15R-ZnS by WC → energy relative to the P63mc phase 0.36 meV/atom
2H-SiC (space group #186), started as wurtzite by GFN1-xTB (tight binding) → energy relative to the P63mc phase 26.67 meV/atom
molybdenum nitride (MoN) (space group #186), started as wurtzite by r2SCAN meta-GGA (remark: doubtful: it includes the strain energy of another functional's geometry) → energy relative to the P63mc phase 279.1 meV/atom
cadmium sulfide (CdS) (space group #194) by revPBE+D3(BJ) (remark: doubtful: it includes the strain energy of another functional's geometry) → energy relative to the P63mc phase 49.50 meV/atom